formula  space group  case  method  remark  result
Lu3TaO7 (lutetium tantalum oxide)  P-1, No. 2  electron carriers  HSE06 + spin-orbit coupling  -  Seebeck coefficient S at T = 600 K and doping concentration 1e+18 cm⁻³ -711 μV/K; Seebeck coefficient S at T = 600 K and doping concentration 1e+19 cm⁻³ -513 μV/K; Seebeck coefficient S at T = 600 K and doping concentration 1e+20 cm⁻³ -315 μV/K; Seebeck coefficient S at T = 600 K and doping concentration 1e+21 cm⁻³ -127 μV/K
CsVO3 (cesium vanadium oxide)  Pbcm, No. 57  electron carriers  r2SCAN + spin-orbit coupling  The electrons are so heavy that they may hop rather than move in bands, which the calculation assumes  Seebeck coefficient S at T = 600 K and doping concentration 1e+18 cm⁻³ -817 μV/K; Seebeck coefficient S at T = 600 K and doping concentration 1e+19 cm⁻³ -619 μV/K; Seebeck coefficient S at T = 600 K and doping concentration 1e+20 cm⁻³ -420 μV/K; Seebeck coefficient S at T = 600 K and doping concentration 1e+21 cm⁻³ -220 μV/K
Sr2InNbO6  P21/c  holes  HSE06 + spin-orbit coupling  -  Seebeck coefficient S at T = 600 K and doping concentration 1e+18 cm⁻³ 831 μV/K; Seebeck coefficient S at T = 600 K and doping concentration 1e+19 cm⁻³ 632 μV/K; Seebeck coefficient S at T = 600 K and doping concentration 1e+20 cm⁻³ 434 μV/K; Seebeck coefficient S at T = 600 K and doping concentration 1e+21 cm⁻³ 239 μV/K
α-Sr2V2O7  P-1  electrons  r2SCAN + spin-orbit coupling  The electrons are so heavy that they may hop rather than move in bands, which the calculation assumes  Seebeck coefficient S at T = 600 K and doping concentration 1e+18 cm⁻³ -780 μV/K; Seebeck coefficient S at T = 600 K and doping concentration 1e+19 cm⁻³ -581 μV/K; Seebeck coefficient S at T = 600 K and doping concentration 1e+20 cm⁻³ -383 μV/K; Seebeck coefficient S at T = 600 K and doping concentration 1e+21 cm⁻³ -185 μV/K
TlI-type TlBr  -  electron carriers  HSE06 + spin-orbit coupling  -  Seebeck coefficient S at T = 600 K and doping concentration 1e+18 cm⁻³ -546 μV/K; Seebeck coefficient S at T = 600 K and doping concentration 1e+19 cm⁻³ -349 μV/K; Seebeck coefficient S at T = 600 K and doping concentration 1e+20 cm⁻³ -167 μV/K; Seebeck coefficient S at T = 600 K and doping concentration 1e+21 cm⁻³ -50 μV/K
PbPtF6 (lead platinum fluoride)  R-3m, No. 166  holes  r2SCAN + spin-orbit coupling  -  Seebeck coefficient S at T = 600 K and doping concentration 1e+18 cm⁻³ 798 μV/K; Seebeck coefficient S at T = 600 K and doping concentration 1e+19 cm⁻³ 600 μV/K; Seebeck coefficient S at T = 600 K and doping concentration 1e+20 cm⁻³ 401 μV/K; Seebeck coefficient S at T = 600 K and doping concentration 1e+21 cm⁻³ 201 μV/K
AgPSe  Pnma  holes  HSE06 + spin-orbit coupling  -  Seebeck coefficient S at T = 600 K and doping concentration 1e+18 cm⁻³ -53 μV/K; Seebeck coefficient S at T = 600 K and doping concentration 1e+19 cm⁻³ -26 μV/K; Seebeck coefficient S at T = 600 K and doping concentration 1e+20 cm⁻³ 99 μV/K; Seebeck coefficient S at T = 600 K and doping concentration 1e+21 cm⁻³ 48 μV/K
Cu2MgSnS4  I-42m  electrons  r2SCAN + spin-orbit coupling  The undoped crystal's own electrons and holes change the coefficient by 10 μV/K or more up to 10¹⁸ per cm³ at 900 K, and the second set's often at heavier doping and lower temperature too. Those values hang on the gap, and on giving electrons and holes the same relaxation time. r2SCAN usually makes a gap too narrow. HSE06 gives these bands a gap of 1.47 eV  Seebeck coefficient S at T = 600 K and doping concentration 1e+18 cm⁻³ -368 μV/K; Seebeck coefficient S at T = 600 K and doping concentration 1e+19 cm⁻³ -189 μV/K; Seebeck coefficient S at T = 600 K and doping concentration 1e+20 cm⁻³ -73 μV/K
Ba2Zn7F18 (barium zinc fluoride)  P-1, No. 2  holes  HSE06 + spin-orbit coupling  The holes are so heavy that they may hop rather than move in bands, which the calculation assumes  Seebeck coefficient S at T = 600 K and doping concentration 1e+18 cm⁻³ 810 μV/K; Seebeck coefficient S at T = 600 K and doping concentration 1e+19 cm⁻³ 612 μV/K; Seebeck coefficient S at T = 600 K and doping concentration 1e+20 cm⁻³ 413 μV/K; Seebeck coefficient S at T = 600 K and doping concentration 1e+21 cm⁻³ 215 μV/K
Ba2ZnN2  I4/mmm  electrons  r2SCAN + spin-orbit coupling  The undoped crystal's own electrons and holes change the coefficient by 10 μV/K or more up to 10¹⁸ per cm³ at 600 K and up to 10¹⁹ at 900 K, and the second set's often at heavier doping and lower temperature too. Those values hang on the gap, and on giving electrons and holes the same relaxation time. r2SCAN usually makes a gap too narrow. HSE06 gives these bands a gap of 1.21 eV  Seebeck coefficient S at T = 600 K and doping concentration 1e+18 cm⁻³ -580 μV/K; Seebeck coefficient S at T = 600 K and doping concentration 1e+19 cm⁻³ -424 μV/K; Seebeck coefficient S at T = 600 K and doping concentration 1e+20 cm⁻³ -231 μV/K; Seebeck coefficient S at T = 600 K and doping concentration 1e+21 cm⁻³ -74 μV/K
cubic SrZrO3  Pm-3m  electrons  HSE06 + spin-orbit coupling  -  Seebeck coefficient S at T = 600 K and doping concentration 1e+18 cm⁻³ -624 μV/K; Seebeck coefficient S at T = 600 K and doping concentration 1e+19 cm⁻³ -427 μV/K; Seebeck coefficient S at T = 600 K and doping concentration 1e+20 cm⁻³ -236 μV/K; Seebeck coefficient S at T = 600 K and doping concentration 1e+21 cm⁻³ -88 μV/K
La2ScRhO6  P21/c  electrons  HSE06 + spin-orbit coupling  -  Seebeck coefficient S at T = 600 K and doping concentration 1e+18 cm⁻³ -734 μV/K; Seebeck coefficient S at T = 600 K and doping concentration 1e+19 cm⁻³ -536 μV/K; Seebeck coefficient S at T = 600 K and doping concentration 1e+20 cm⁻³ -341 μV/K; Seebeck coefficient S at T = 600 K and doping concentration 1e+21 cm⁻³ -158 μV/K
Ag2HgSnSeS3  Cm  electrons  HSE06 + spin-orbit coupling  -  Seebeck coefficient S at T = 600 K and doping concentration 1e+18 cm⁻³ -321 μV/K; Seebeck coefficient S at T = 600 K and doping concentration 1e+19 cm⁻³ -146 μV/K; Seebeck coefficient S at T = 600 K and doping concentration 1e+20 cm⁻³ -49 μV/K
SnBS3  P21/c, No. 14  holes  r2SCAN + spin-orbit coupling  -  Seebeck coefficient S at T = 600 K and doping concentration 1e+18 cm⁻³ 745 μV/K; Seebeck coefficient S at T = 600 K and doping concentration 1e+19 cm⁻³ 547 μV/K; Seebeck coefficient S at T = 600 K and doping concentration 1e+20 cm⁻³ 349 μV/K; Seebeck coefficient S at T = 600 K and doping concentration 1e+21 cm⁻³ 156 μV/K
Ba2AgScO4 (barium silver scandium oxide)  P4/mmm, No. 123  holes  HSE06 + spin-orbit coupling  -  Seebeck coefficient S at T = 600 K and doping concentration 1e+18 cm⁻³ 716 μV/K; Seebeck coefficient S at T = 600 K and doping concentration 1e+19 cm⁻³ 519 μV/K; Seebeck coefficient S at T = 600 K and doping concentration 1e+20 cm⁻³ 333 μV/K; Seebeck coefficient S at T = 600 K and doping concentration 1e+21 cm⁻³ 186 μV/K
PdSO4  C2/c, No. 15  electron carriers  r2SCAN + spin-orbit coupling  The undoped crystal's own electrons and holes change the coefficient by 10 μV/K or more up to 10¹⁸ per cm³ at 900 K, and the second set's often at heavier doping and lower temperature too. Those values hang on the gap, and on giving electrons and holes the same relaxation time. r2SCAN usually makes a gap too narrow. HSE06 gives these bands a gap of 3.15 eV  Seebeck coefficient S at T = 600 K and doping concentration 1e+18 cm⁻³ -747 μV/K; Seebeck coefficient S at T = 600 K and doping concentration 1e+19 cm⁻³ -549 μV/K; Seebeck coefficient S at T = 600 K and doping concentration 1e+20 cm⁻³ -351 μV/K; Seebeck coefficient S at T = 600 K and doping concentration 1e+21 cm⁻³ -158 μV/K
In2MoO6 (indium molybdenum oxide)  P42/mnm, No. 136  holes  HSE06 + spin-orbit coupling  -  Seebeck coefficient S at T = 600 K and doping concentration 1e+18 cm⁻³ 681 μV/K; Seebeck coefficient S at T = 600 K and doping concentration 1e+19 cm⁻³ 483 μV/K; Seebeck coefficient S at T = 600 K and doping concentration 1e+20 cm⁻³ 289 μV/K; Seebeck coefficient S at T = 600 K and doping concentration 1e+21 cm⁻³ 130 μV/K
AgGaAl4S8 (silver gallium aluminum sulfide)  P-42m, No. 111  electron carriers  r2SCAN + spin-orbit coupling  -  Seebeck coefficient S at T = 600 K and doping concentration 1e+18 cm⁻³ -585 μV/K; Seebeck coefficient S at T = 600 K and doping concentration 1e+19 cm⁻³ -390 μV/K; Seebeck coefficient S at T = 600 K and doping concentration 1e+20 cm⁻³ -220 μV/K; Seebeck coefficient S at T = 600 K and doping concentration 1e+21 cm⁻³ -114 μV/K
TlHoSe2  R-3m  holes  r2SCAN + spin-orbit coupling  -  Seebeck coefficient S at T = 600 K and doping concentration 1e+18 cm⁻³ 430 μV/K; Seebeck coefficient S at T = 600 K and doping concentration 1e+19 cm⁻³ 238 μV/K; Seebeck coefficient S at T = 600 K and doping concentration 1e+20 cm⁻³ 89 μV/K
Bi2(SO4)3  C2/c, No. 15  holes  r2SCAN + spin-orbit coupling  -  Seebeck coefficient S at T = 600 K and doping concentration 1e+18 cm⁻³ 790 μV/K; Seebeck coefficient S at T = 600 K and doping concentration 1e+19 cm⁻³ 592 μV/K; Seebeck coefficient S at T = 600 K and doping concentration 1e+20 cm⁻³ 393 μV/K; Seebeck coefficient S at T = 600 K and doping concentration 1e+21 cm⁻³ 190 μV/K
Ba6Y2W3O18 (barium yttrium tungsten oxide)  R-3m, No. 166  holes  r2SCAN + spin-orbit coupling  -  Seebeck coefficient S at T = 600 K and doping concentration 1e+18 cm⁻³ 836 μV/K; Seebeck coefficient S at T = 600 K and doping concentration 1e+19 cm⁻³ 638 μV/K; Seebeck coefficient S at T = 600 K and doping concentration 1e+20 cm⁻³ 440 μV/K; Seebeck coefficient S at T = 600 K and doping concentration 1e+21 cm⁻³ 243 μV/K
K2ZnGe2O6  C2221, No. 20  holes  HSE06 + spin-orbit coupling  -  Seebeck coefficient S at T = 600 K and doping concentration 1e+18 cm⁻³ 742 μV/K; Seebeck coefficient S at T = 600 K and doping concentration 1e+19 cm⁻³ 544 μV/K; Seebeck coefficient S at T = 600 K and doping concentration 1e+20 cm⁻³ 348 μV/K; Seebeck coefficient S at T = 600 K and doping concentration 1e+21 cm⁻³ 163 μV/K
GeO2  Ama2, No. 40  holes  r2SCAN + spin-orbit coupling  The holes are so heavy that they may hop rather than move in bands, which the calculation assumes  Seebeck coefficient S at T = 600 K and doping concentration 1e+18 cm⁻³ 876 μV/K; Seebeck coefficient S at T = 600 K and doping concentration 1e+19 cm⁻³ 677 μV/K; Seebeck coefficient S at T = 600 K and doping concentration 1e+20 cm⁻³ 479 μV/K; Seebeck coefficient S at T = 600 K and doping concentration 1e+21 cm⁻³ 283 μV/K
Ag2HgSnTe2S2  Fmm2, No. 42  electron carriers  r2SCAN + spin-orbit coupling  The undoped crystal's own electrons and holes change the coefficient by 10 μV/K or more up to 10¹⁸ per cm³ at 300 K, up to 10¹⁹ at 600 K and up to 10²⁰ at 900 K, and the second set's often at heavier doping and lower temperature too. Those values hang on the overlap, and on giving electrons and holes the same relaxation time. r2SCAN can close a real gap. HSE06 gives these bands a gap of 0.29 eV  Seebeck coefficient S at T = 600 K and doping concentration 1e+18 cm⁻³ -16 μV/K; Seebeck coefficient S at T = 600 K and doping concentration 1e+19 cm⁻³ -54 μV/K; Seebeck coefficient S at T = 600 K and doping concentration 1e+20 cm⁻³ -90 μV/K
CaGaSbO5  C2/c, No. 15  electron carriers  HSE06 + spin-orbit coupling  -  Seebeck coefficient S at T = 600 K and doping concentration 1e+18 cm⁻³ -452 μV/K; Seebeck coefficient S at T = 600 K and doping concentration 1e+19 cm⁻³ -258 μV/K; Seebeck coefficient S at T = 600 K and doping concentration 1e+20 cm⁻³ -96 μV/K
CaTiGeO5  C2/c, No. 15  electron carriers  r2SCAN + spin-orbit coupling  -  Seebeck coefficient S at T = 600 K and doping concentration 1e+18 cm⁻³ -657 μV/K; Seebeck coefficient S at T = 600 K and doping concentration 1e+19 cm⁻³ -460 μV/K; Seebeck coefficient S at T = 600 K and doping concentration 1e+20 cm⁻³ -272 μV/K; Seebeck coefficient S at T = 600 K and doping concentration 1e+21 cm⁻³ -135 μV/K
Ga3AlO6 (gallium aluminum oxide)  R-3, No. 148  electron carriers  HSE06 + spin-orbit coupling  -  Seebeck coefficient S at T = 600 K and doping concentration 1e+18 cm⁻³ -428 μV/K; Seebeck coefficient S at T = 600 K and doping concentration 1e+19 cm⁻³ -235 μV/K; Seebeck coefficient S at T = 600 K and doping concentration 1e+20 cm⁻³ -82 μV/K
Ge5SeS4  C2/m, No. 12  electron carriers  r2SCAN + spin-orbit coupling  The undoped crystal's own electrons and holes change the coefficient by 10 μV/K or more up to 10¹⁹ per cm³ at 300 K, up to 10¹⁹ at 600 K and up to 10²⁰ at 900 K, and the second set's often at heavier doping and lower temperature too. Those values, of which some even have their sign reversed, hang on the gap, and on giving electrons and holes the same relaxation time. r2SCAN usually makes a gap too narrow. HSE06 gives these bands a gap of 0.14 eV  Seebeck coefficient S at T = 600 K and doping concentration 1e+18 cm⁻³ 31 μV/K; Seebeck coefficient S at T = 600 K and doping concentration 1e+19 cm⁻³ -67 μV/K; Seebeck coefficient S at T = 600 K and doping concentration 1e+20 cm⁻³ -169 μV/K; Seebeck coefficient S at T = 600 K and doping concentration 1e+21 cm⁻³ -80 μV/K
Ba3SiO5  P-43m, No. 215  electron carriers  r2SCAN + spin-orbit coupling  -  Seebeck coefficient S at T = 600 K and doping concentration 1e+18 cm⁻³ -476 μV/K; Seebeck coefficient S at T = 600 K and doping concentration 1e+19 cm⁻³ -281 μV/K; Seebeck coefficient S at T = 600 K and doping concentration 1e+20 cm⁻³ -110 μV/K
I-Cu2WS4  I-42m, No. 121  electron carriers  r2SCAN + spin-orbit coupling  -  Seebeck coefficient S at T = 600 K and doping concentration 1e+18 cm⁻³ -709 μV/K; Seebeck coefficient S at T = 600 K and doping concentration 1e+19 cm⁻³ -511 μV/K; Seebeck coefficient S at T = 600 K and doping concentration 1e+20 cm⁻³ -318 μV/K; Seebeck coefficient S at T = 600 K and doping concentration 1e+21 cm⁻³ -159 μV/K
Sc3GaO6 (scandium gallium oxide)  R-3, No. 148  holes  r2SCAN + spin-orbit coupling  -  Seebeck coefficient S at T = 600 K and doping concentration 1e+18 cm⁻³ 816 μV/K; Seebeck coefficient S at T = 600 K and doping concentration 1e+19 cm⁻³ 617 μV/K; Seebeck coefficient S at T = 600 K and doping concentration 1e+20 cm⁻³ 419 μV/K; Seebeck coefficient S at T = 600 K and doping concentration 1e+21 cm⁻³ 225 μV/K
Ag2HgGeTe2S2  Fmm2, No. 42  holes  r2SCAN + spin-orbit coupling  The undoped crystal's own electrons and holes change the coefficient by 10 μV/K or more up to 10¹⁹ per cm³ at 300 K, up to 10²⁰ at 600 K and up to 10²⁰ at 900 K, and the second set's often at heavier doping and lower temperature too. Those values, of which some even have their sign reversed, hang on the overlap, and on giving electrons and holes the same relaxation time. r2SCAN can close a real gap. HSE06 gives these bands a gap of 0.43 eV  Seebeck coefficient S at T = 600 K and doping concentration 1e+18 cm⁻³ -34 μV/K; Seebeck coefficient S at T = 600 K and doping concentration 1e+19 cm⁻³ 22 μV/K; Seebeck coefficient S at T = 600 K and doping concentration 1e+20 cm⁻³ 214 μV/K; Seebeck coefficient S at T = 600 K and doping concentration 1e+21 cm⁻³ 95 μV/K